TiMn2GeC (Cmcm) / r2SCAN / net magnetic moment: 1.1 μB/atom
In<sub>2</sub>Co<sub>2</sub>Si<sub>3</sub> (P-3m1) / r2SCAN / formation energy: -0.3 eV/atom
TiCoO<sub>3</sub> (R3c) / r2SCAN+U / largest altermagnetic splitting: 0.19 eV / mean altermagnetic splitting: 0.032 eV / lead of the best altermagnetic order over the best other: 3.6 meV per magnetic atom
Hg<sub>4</sub>Pd<sub>5</sub>Ni (P4/m) / r2SCAN (remark: the magnetic order is undecided) / largest atomic moment: 0.93 μB / magnetisation: 0.07 T / size of the spin polarisation at Fermi level: 38 % / lead of parallel spins over the best other order: 0.0 meV per magnetic atom
Ir<sub>2</sub>Ag<sub>2</sub>O<sub>5</sub> (C2/m) / r2SCAN / formation energy: -0.5 eV/atom
ilmenite AgSbO<sub>3</sub> / r2SCANh / net magnetic moment: 0.0 μB/atom
K<sub>2</sub>GeH<sub>6</sub> (Fm-3m) / HSE06 / computed least direct gap: 2.44 eV
Os<sub>3</sub>FeY<sub>3</sub>NaO<sub>14</sub> (R-3m) / r2SCAN+U / computed band gap: 0.8 eV
MgCa<sub>3</sub>Ba<sub>4</sub>Si<sub>4</sub> (Pm) / HSE06 / computed least direct gap: 0.71 eV
Th<sub>2</sub>MnN<sub>4</sub> (I4/mmm) / r2SCAN / density: 10.53 g/cm³ / energy above competing phases: -26 meV/atom / cohesive energy: 6.39 eV/atom
YCoTiI7 (P-1) / r2SCAN+U+rVV10 / volume: 38 Å³/atom
In<sub>4</sub>(C<sub>4</sub>H<sub>10</sub>S)F<sub>12</sub>·H<sub>2</sub>O (P1) / HSE06 / computed band gap: 3.8 eV
CuMgMnPtSe4 (P-3m1) / r2SCAN+rVV10 / density: 6.99 g/cm³ / energy above competing phases: 70 meV/atom / cohesive energy: 3.99 eV/atom / states at Fermi level: 0.21 per eV per atom
Ca<sub>2</sub>SiO<sub>4</sub> (I-42d) / DD-r2SCANH / computed band gap: 8.1 eV
FeLiP<sub>2</sub>O<sub>7</sub> (C2), (201) facet / r2SCAN+U / ionization energy: 6.5 eV
CaMnO(SeO3) (P21/c) / r2SCAN+U / formation energy: -2.0 eV/atom
Cu<sub>2</sub>LuO<sub>4</sub> (I4<sub>1</sub>/a) / HSE06 / bulk modulus in HSE06: 179 GPa / shear modulus in HSE06: 81 GPa / Young's modulus in HSE06: 211 GPa
ReHgCl<sub>6</sub> (P-31c) / r2SCAN+rVV10 / net magnetic moment: 0.0 μB/atom
AlNa<sub>4</sub>NH<sub>4</sub> (Cmc2<sub>1</sub>) / r2SCAN+rVV10 / formation energy: -0.5 eV/atom
AgTlF<sub>4</sub> (R-3m) / a fit to the RPA's screening (on r2SCAN's bands) / inverse range of the screening: 1.33 Å⁻¹
Hf6Nb2Mn11 (R-3m) / r2SCAN+DMFT at 600 K with a fixed double counting, paramagnetic / paramagnet's gap by DMFT: 0.0 eV / largest instantaneous local moment along one axis by DMFT: 2.35 μB / paramagnet's largest lasting local moment along one axis by DMFT: 1.10 μB
BeB<sub>2</sub>O<sub>4</sub> (I-4) / r2SCAN / bulk modulus: 227 GPa
MnSr<sub>3</sub>AsF<sub>5</sub> (R-3m) / r2SCAN+U / shear modulus: 36 GPa / Young's modulus: 91 GPa
Rh<sub>3</sub>MnSb<sub>4</sub> (P2/m) / r2SCAN+rVV10 / largest atomic moment: 3.66 μB / magnetisation: 0.00 T / size of the spin polarisation at Fermi level: 0.00 % / lead of parallel spins over the best other order: -27.8 meV per magnetic atom